InAsSe3 in Cmc21, no. 36
functional: HSE06+D3
total magnetic moment per atom: 0.00 μB per atom

CsBa3Nb4O13 in P4/mmm, no. 123
functional: r²SCAN
V/N: 15.2 Å³ per atom

CrZrO5 in Pnma, no. 62
functional: r²SCAN
G: 30 GPa
tensile modulus: 81 GPa

CsSeS3 in P1, no. 1
functional: r2SCAN+rVV10
ρ: 3.23 g/cm^3
energy above the convex hull of competing phases: 34 meV per atom
energy of cohesion: 3.04 eV/atom

CaCdP2S6 in C2, no. 5
functional: r2SCAN+rVV10
ρ: 2.94 g/cm^3
energy above the convex hull of competing phases: 38 meV per atom
energy of cohesion: 3.76 eV/atom

Hf2Ta5Ge2C6 in P-3m1, no. 164
functional: r2SCAN+rVV10
total magnetic moment per atom: 0.00 μB per atom

Zr3CN2 in P63/mmc, no. 194, (10-12) face
functional: r²SCAN
work function φ: 3.48 eV

BaSrIrTaO6 in F-43m, no. 216
functional: r²SCAN
formation energy from the elements: -2.67 eV/atom